1. SnCdZn₂Pd₄ [P4/mmm]: r2SCAN+SOC average volume per atom 15.7 A^3/atom
2. ordered Mg₀.₂₅Zn₀.₇₅GeAs₂ [P1]: HSE06 maximum zone-centre phonon frequency ω_max of the modelled cell 313.9 cm-1, enthalpy of mixing ΔH_mix from the Pna21 end members ZnGeAs₂ and MgGeAs₂ 5.350 meV per atom
3. PtNiCu₂ [P4/mmm], on the lattice of Cu2NiCo: LDA (VWN) (remark: doubtful: the average over energy may be far from the value at the Fermi level itself, and can even change the other way) D(E) averaged from about 0.2 eV below to about 0.2 eV above E_F 0.984 states/eV per atom
4. PtNb₂ [P4/nmm]: PET-OMAD-S (machine-learned potential) bulk modulus B_0 185 GPa
5. Hf2NiSn3 [R-3m]: PET-OMat-S (machine-learned potential) average volume per atom 20.4 A^3/atom
6. PbSi₃CGe₃ [Amm2], +0.75% biaxial strain in the (010) plane: v2-sregTM calculated band gap 0.00 eV
7. Ti₂HfMg₃N₆ [C2/m]: r2SCAN average high-frequency dielectric constant 9.106, long-wavelength index of refraction (isotropic average) 3.018
8. ordered PbSn₀.₅Ge₀.₅P₂ [I4̄]: HSE06 (remark: without LO-TO splitting) highest-frequency Γ mode without LO–TO splitting 367 cm-1